formula & case & functional & remark & result \\
\hline
(Al, Li) co-doped rutile TiO₂ (2 Ti-site Al and 2 interstitial Li in 8 f.u.) & energetically preferred among sampled configurations, mechanically free, C2 structure & r2SCAN+rVV10 & not checked against measurements & fractional contribution of oxygen to the valence band edge 0.98; normalised weight w_Ti at the conduction band edge 0.87; normalised weight w_O at the conduction band edge 0.11 \\
rutile-type TiO₂ with 4 substitutional F on the O sublattice and 1 vacancy on the Ti sublattice per 16-formula-unit cell & energetically preferred among sampled configurations, mechanically free, P1 structure & r2SCAN+rVV10 & not checked against measurements & fractional contribution of oxygen to the valence band edge 0.95; normalised weight w_Ti at the conduction band edge 0.95; normalised weight w_O at the conduction band edge 0.05 \\
perovskite SrHfO₃ with 2 Ta substituting for Hf and 1 Sr vacancy per 8 formula units & energetically preferred among sampled configurations, mechanically free, P1 structure & r2SCAN+rVV10 & not checked against measurements & fractional contribution of oxygen to the valence band edge 0.96; normalised weight w_Ta at the conduction band edge 0.45; normalised weight w_Hf at the conduction band edge 0.39; normalised weight w_O at the conduction band edge 0.08; normalised weight w_Sr at the conduction band edge 0.07 \\
perovskite-type BaZrO₃ in which calcium replaces 6 of the barium atoms in 8 formula units & single SQS, zero stress, space group P42mc & r2SCAN+rVV10 & not checked against measurements & fractional contribution of oxygen to the valence band edge 0.95; normalised weight w_Zr at the conduction band edge 0.84; normalised weight w_Ca at the conduction band edge 0.09; normalised weight w_O at the conduction band edge 0.05 \\
a (001) superlattice of rutile TiO2 and SiO2 & 7 and 1 cation planes in turn, stress-free, space group C2/m & r2SCAN+rVV10 & not checked against measurements & fractional contribution of oxygen to the valence band edge 0.97; normalised weight w_Ti at the conduction band edge 0.92; normalised weight w_O at the conduction band edge 0.07 \\
TiO₂ (rutile) & (100) film at -1% biaxial strain, space group Pnnm & r2SCAN+rVV10 & not checked against measurements & fractional contribution of oxygen to the valence band edge 0.96; normalised weight w_Ti at the conduction band edge 0.96 \\
Ruddlesden-Popper form of Sr₂TiO₄ & I4/mmm structure, constrained to the SrVO₃ lattice in the (001) film plane & r2SCAN+rVV10 & not checked against measurements & fractional contribution of oxygen to the valence band edge 0.97; normalised weight w_Ti at the conduction band edge 0.95 \\
anatase-phase TiO₂ doped with 1 Ti-site and 1 interstitial Mg per 8-formula-unit cell & energetically preferred among sampled configurations, mechanically free, P1 structure & r2SCAN+rVV10 & not checked against measurements & fractional contribution of oxygen to the valence band edge 0.96; normalised weight w_Ti at the conduction band edge 0.94; normalised weight w_O at the conduction band edge 0.06 \\
GdScO₃ with the perovskite structure & film orientation: (001), biaxial strain: +2%, SG: P21/m & r2SCAN+rVV10 & not checked against measurements; 4f levels left out & fractional contribution of oxygen to the valence band edge 0.95; normalised weight w_Sc at the conduction band edge 0.78; normalised weight w_Gd at the conduction band edge 0.16; normalised weight w_O at the conduction band edge 0.06 \\
Zr-substituted rutile TiO₂ (1 Zr_Ti per 16-f.u. cell) & stress-free, space group Fmmm & r2SCAN+rVV10 & not checked against measurements; its symmetry isn't settled & fractional contribution of oxygen to the valence band edge 0.97; normalised weight w_Ti at the conduction band edge 0.96 \\
vacancy-containing SrTiO₃ perovskite (1 Ti-site and 2 O-site vacancies in 4 formula units) & energetically preferred among sampled configurations, mechanically free, P1 structure & r2SCAN+rVV10 & not checked against measurements & fractional contribution of oxygen to the valence band edge 0.90; fractional contribution of titanium to the valence band edge 0.07; normalised weight w_Ti at the conduction band edge 0.93; normalised weight w_O at the conduction band edge 0.05 \\
anatase TiO₂ co-doped with 1 N and 1 F on O sites per 16 formula units & stress-free Pmm2 phase, lowest-energy configuration sampled & r2SCAN+rVV10 & not checked against measurements & fractional contribution of oxygen to the valence band edge 0.62; fractional contribution of nitrogen to the valence band edge 0.29; fractional contribution of titanium to the valence band edge 0.09; normalised weight w_Ti at the conduction band edge 0.98 \\
(Mg, F) co-doped rutile TiO₂ with 1 Mg replacing Ti and 2 F replacing O in 16 formula units & lowest-energy configuration found, relaxed to zero stress, space group C2/m & r2SCAN+rVV10 & not checked against measurements & fractional contribution of oxygen to the valence band edge 0.97; normalised weight w_Ti at the conduction band edge 0.96 \\
Ruddlesden-Popper form of Ba₂HfO₄ & film orientation: (001), biaxial strain: +2%, SG: I4/mmm & r2SCAN+rVV10 & not checked against measurements; functionals give different space groups & fractional contribution of oxygen to the valence band edge 0.92; fractional contribution of barium to the valence band edge 0.05; normalised weight w_Ba at the conduction band edge 0.93; normalised weight w_O at the conduction band edge 0.07 \\
TiO₂ (rutile) & (110) film strained 50% of the way to the lattice of SnO2, space group Ima2 & r2SCAN+rVV10 & not checked against measurements & fractional contribution of oxygen to the valence band edge 0.99; normalised weight w_Ti at the conduction band edge 0.95; normalised weight w_O at the conduction band edge 0.05 \\
(Dy, Ta) co-doped rutile TiO₂ with 1 Dy and 1 Ta on Ti sites in 8 formula units & most stable configuration found, cell and ions fully relaxed, Cm symmetry & r2SCAN+rVV10 & not checked against measurements; 4f levels left out & fractional contribution of oxygen to the valence band edge 0.98; normalised weight w_Ti at the conduction band edge 0.92 \\